First-principles data

clean W(110) surface, tetrakis(dimethylamido)hafnium adsorbed on a full inhibitor layer of pyridine (bound by pyridine → C5H4N* + ½ H2; 4.7 per nm²), less one molecule per cell,, 1.48 nm² surface unit cell by rev-vdW-DF2//r2SCAN+rVV10 (remark: not checked against measurements) -> adsorption energy of the intact molecule, negative when bound -0.91 eV
clean Pt(111) surface, tetrakis(dimethylamido)hafnium adsorbed on a full inhibitor layer of ethanol (bound by EtOH → C2H5O* + ½ H2; 4.2 per nm²), less one molecule per cell,, 1.67 nm² surface unit cell by optB88-vdW//r2SCAN+rVV10 (remark: not checked against measurements) -> adsorption energy of the intact molecule, negative when bound -1.53 eV
amorphous HfO2 surface with an OH density of 6.7 nm⁻², MoO2Cl2 adsorbed on a full inhibitor layer of (dimethylamino)trimethylsilane (bound by SiMe3(NMe2) + H* → SiC3H9* + C2H7N; 2.5 per nm²), less one molecule per cell,, 1.19 nm² surface unit cell by optB88-vdW//r2SCAN+rVV10 (remark: not checked against measurements; one patch of a glass that a learned potential made) -> adsorption energy of the intact molecule, negative when bound -1.47 eV
clean (100) surface of TiN, benzenethiol adsorbed, 1.16 nm² surface unit cell by optB88-vdW//r2SCAN+rVV10 (remark: not checked against measurements) -> adsorption energy of the intact molecule, negative when bound -1.18 eV
clean Ru(0001) surface, bis(ethylcyclopentadienyl)ruthenium adsorbed on a full inhibitor layer of diethyl disulfide (bound by Et2S2 → 2 C2H5S*; 2.5 per nm²), less one molecule per cell,, 1.57 nm² surface unit cell by optB88-vdW//r2SCAN+rVV10 (remark: not checked against measurements) -> adsorption energy of the intact molecule, negative when bound -1.26 eV
Cu2O(100) with 5.6 bridging OH per nm² (a model of copper's native oxide), trichloro(cyclopentadienyl)hafnium adsorbed, 1.43 nm² cell by rev-vdW-DF2//r2SCAN+rVV10 (remark: not checked against measurements; includes a rearrangement of the surface) -> adsorption energy of the intact molecule, negative when bound -1.06 eV
amorphous TiO2 surface with an OH density of 4.1 nm⁻², H2O adsorbed on a full inhibitor layer of 3-hexyne (bound by hexyne + H* → C6H11*; 2.7 per nm²), 1.46 nm² surface unit cell by HSE06-D3(BJ)//r2SCAN+rVV10 (remark: r2SCAN+rVV10 missed its lab check on layers' densities and losses; one patch of a glass that a learned potential made) -> adsorption energy of the intact molecule, negative when bound -0.78 eV
clean Cu(111) surface, tetrakis(dimethylamido)hafnium adsorbed on a full inhibitor layer of pyridine (bound by pyridine → C5H4N* + ½ H2; 4.7 per nm²), less one molecule per cell,, 1.48 nm² surface unit cell by optB88-vdW//r2SCAN+rVV10 (remark: not checked against measurements) -> adsorption energy of the intact molecule, negative when bound -1.17 eV